[RPBE ΔSCF on r2SCAN+rVV10 geometries] clean Co(0001), C atom (in C4H9S; bonded to 2 H, C and S) of reacted BuSH (split into C4H9S (on Co) and H (on Co)), coverage 1.19 × 10¹⁴ cm⁻² (remark: its lab check passed, but had no case like this; other products may be lower): C 1s core-level binding energy relative to E_F (calibrated against one experimental peak) = 284.63 eV
[RPBE ΔSCF on r2SCAN+rVV10 geometries] bare Mo(110), C atom (bonded to H, 2 C and Ru; one of 5 alike) of intact adsorbed RuCpEt(CO)2, coverage 0.89 per nm² (remark: its lab check passed, but had no case like this): C 1s core-level binding energy relative to E_F (calibrated against one experimental peak) = 284.76 eV
[HSE06 ΔSCF on r2SCAN+rVV10 geometries] adsorbate-free Si(100) with buckled Si-Si dimers in a p(2×2) arrangement, C atom (bonded to 3 H and C) of intact adsorbed EtOH, coverage 0.85 × 10¹⁴ cm⁻²: C 1s binding energy (referenced to the vacuum level of the adsorbate-free surface, calibrated to one measured line) = 291.03 eV
[PBEsol ΔSCF on r2SCAN+rVV10 geometries] β-Si3N4(0001) surface with 6.0 NH2 and 6.0 NH groups per nm², C atom (in C4H8O; bonded to H, O and C, and to N of the surface) of reacted butanal (turned into C4H10NO (with NH2 from the slab, on Si)), coverage 0.67 × 10¹⁴ cm⁻² (remark: its lab check passed, but had no case like this; other products may be lower): C 1s binding energy (referenced to the vacuum level of the adsorbate-free surface, calibrated to one measured line) = 291.41 eV
[RPBE ΔSCF on r2SCAN+rVV10 geometries] Ru(0001)-p(2×2)-O (θ = 1/4, hcp sites), C atom (bonded to H, O and 2 C) of intact adsorbed AlMe2(OiPr), coverage 0.99 × 10¹⁴ cm⁻² (remark: its lab check passed, but had no case like this): C 1s core-level binding energy relative to E_F (calibrated against one experimental peak) = 285.49 eV
[PBEsol ΔSCF on r2SCAN+rVV10 geometries] hydroxylated α-Al2O3 (0001) facet with bridge-bonded OH at a surface concentration of 15.3/nm², C atom (bonded to 2 O and C) of intact adsorbed CF3COOH, coverage 0.73 × 10¹⁴ cm⁻² (remark: its lab check passed, but had no case like this; partly dissociated, with a bond stretched by over 18%; less sure, as electrons probably drifted into a level that the hole pulls down): C 1s binding energy (referenced to the vacuum level of the adsorbate-free surface, calibrated to one measured line) = 293.40 eV
[RPBE ΔSCF on r2SCAN+rVV10 geometries] p(2×2)-O/Ir(111) (0.25 ML, fcc hollow), C atom (bonded to 2 H and 2 C; one of 2 alike) of intact adsorbed BuSH, coverage 0.98 × 10¹⁴ cm⁻² (remark: its lab check passed, but had no case like this; the hole is probably overscreened in this small cell): C 1s core-level binding energy relative to E_F (calibrated against one experimental peak) = 284.50 eV
[PBEsol ΔSCF on r2SCAN+rVV10 geometries] pristine CoSi2(111) terminated by a complete Si–Co–Si triple layer, C atom (in C3H9Si; bonded to 3 H and Si; one of 3 alike) of reacted SiHMe3 (split into C3H9Si (on Co) and H (on Co and Si)), coverage 0.91 × 10¹⁴ cm⁻² (remark: its lab check passed, but had no case like this; other products may be lower): C 1s core-level binding energy relative to E_F (calibrated against one experimental peak) = 283.15 eV